[DFT (r2SCAN)] BaCdOSe (P63mc, no. 186), under biaxial strain of +0.75% in the (0001) plane: volume = 25.6 Å³/atom
[DFT-PBEsol] Li4AgAu3Se4 (C2/m, no. 12): calculated bandgap energy = 1.55 eV
[DFT-PBEsol] YAu4In (Cmmm): volume = 19.2 Å³/atom
[DFT (r2SCAN)] ordered BaSe0.25Te0.75 (Cmmm, no. 65), under biaxial strain of +0.8% in the (001) plane: elastic strain energy = 1.020 meV/atom, mean in-plane stress σ_∥ (positive = tensile) = 0.479 GPa